Calculated properties

* Al4C3 (0001) (R-3m)/Mg2Sn (111) (Fm-3m): r2SCAN+rVV10 separation work 0.703 J m-2, shortest interatomic distance across the interface 2.37 Å, interfacial dipole shift -0.484 eV
* SiO2 (001) (P41212)/ScTaO4 (110) (P2/c), coincidence cell 2: r2SCAN+rVV10 separation work 1.49 J m-2, shortest interatomic distance across the interface 1.63 Å, interfacial dipole shift 1.11 eV
* NaCl (100) (Fm-3m)/Ba2ZrS4 (001) (I4/mmm): r2SCAN+rVV10 separation work 0.334 J m-2, shortest interatomic distance across the interface 2.81 Å, interfacial dipole shift -0.156 eV
* NaBr (100) (Fm-3m)/BaAgSb (10-10) (P63/mmc): r2SCAN+rVV10 separation work 0.277 J m-2, shortest interatomic distance across the interface 2.71 Å, interfacial dipole shift -0.476 eV
* TaNi3 (010) (Pmmn)/BAs (100) (F-43m), coincidence cell 2: r2SCAN+rVV10 (remark: this method failed a lab check: work of separation) separation work 3.49 J m-2
* TiGe2 (001) (Fddd)/GeTe (11-20) (R3m): r2SCAN+rVV10 (remark: this method failed a lab check: work of separation) separation work 1.20 J m-2
* Al (110) (Fm-3m)/BP (110) (F-43m): r2SCAN+rVV10 (remark: this method failed a lab check: work of separation) separation work 1.69 J m-2
* Au(001) on W2C(101) (ζ-Fe2N structure): r2SCAN+rVV10 ideal work of separation (W_sep) 3.25 J m-2, effective work of adhesion min(W_sep, 2γ_metal) 2.79 J m-2, Young's contact angle 0 °, metal–substrate distance 1.89 Å
* SrO (100) (Fm-3m)/La3TaO7 (001) (Cmcm): r2SCAN+rVV10 separation work 1.73 J m-2, shortest interatomic distance across the interface 2.03 Å
* Mg2Ge (110) (Fm-3m)/HfSiO4 (101) (I41/amd): r2SCAN+rVV10 separation work 1.48 J m-2, shortest interatomic distance across the interface 1.97 Å, interfacial dipole shift 1.92 eV
* FeSe2 (010) (Pnnm)/Zn2PN3 (100) (Cmc21): r2SCAN+rVV10 separation work 0.541 J m-2, shortest interatomic distance across the interface 2.61 Å, interfacial dipole shift -0.0715 eV
* TiB2 (10-11) (P6/mmm)/NiSi (001) (Pnma): r2SCAN+rVV10 separation work 3.49 J m-2, shortest interatomic distance across the interface 2.03 Å, contact potential difference V_CPD -0.0235 eV
* La (100) (Fm-3m)/Al2O3 (11-23) (R-3c): r2SCAN+rVV10 (remark: this method failed a lab check: work of separation) separation work 2.14 J m-2
* MnF2 (110) (P42/mnm)/CoF2 (110) (P42/mnm): r2SCAN+rVV10 separation work 1.56 J m-2, shortest interatomic distance across the interface 2.00 Å, interfacial dipole shift -0.0174 eV
* F-43m ZnTe(110) on F-43m CuI(110): r2SCAN+rVV10 separation work 0.702 J m-2, shortest interatomic distance across the interface 2.51 Å, interfacial dipole shift 0.0123 eV
* VN (100) (Fm-3m)/BaZrO3 (100) (Pm-3m), coincidence cell 4: r2SCAN+rVV10 (remark: this method failed a lab check: work of separation) separation work 0.832 J m-2
* Fm-3m Al(111) on Pm-3m CuAu3(111): r2SCAN+rVV10 separation work 2.91 J m-2, shortest interatomic distance across the interface 2.65 Å, contact potential difference V_CPD -1.03 eV
* TiN (100) (Fm-3m)/NaI (100) (Fm-3m): r2SCAN+rVV10 (remark: this method failed a lab check: work of separation) separation work 0.353 J m-2
* LaYO3 (110) (Pnma)/4H SiC (10-10): r2SCAN+rVV10 separation work 2.28 J m-2, shortest interatomic distance across the interface 1.62 Å, interfacial dipole shift -2.03 eV
* Fm-3m NaBr(100) on P-3m1 La2O2S(01-11), fit 2: r2SCAN+rVV10 separation work 0.294 J m-2, shortest interatomic distance across the interface 2.39 Å, interfacial dipole shift 0.0850 eV
* W5Si3 (101) (I4/mcm)/K2Se (111) (Fm-3m): r2SCAN+rVV10 (remark: this method failed a lab check: work of separation) separation work 0.712 J m-2
* R-3c Al2O3(01-12) on Immm RbO(011), fit 2: r2SCAN+rVV10 separation work 0.338 J m-2, shortest interatomic distance across the interface 2.84 Å, interfacial dipole shift 0.654 eV
* R-3m PtCoO2(01-12) on P42/mnm MgSb2O6(001), fit 2: r2SCAN+rVV10 (remark: this method failed a lab check: work of separation) separation work 1.83 J m-2
* SrHfO3 (010) (Pnma)/AlInP2 (100) (P-4m2) [zincblende (110)], coincidence cell 4: r2SCAN+rVV10 separation work 1.34 J m-2, shortest interatomic distance across the interface 1.76 Å, interfacial dipole shift -2.61 eV